1. Sc2Au6In (space group C2/m): r²SCAN reflectance at 450 nm 51 %, reflectance at 550 nm 53 %, reflectance at 633 nm 53 %, reflectance at 650 nm 53 %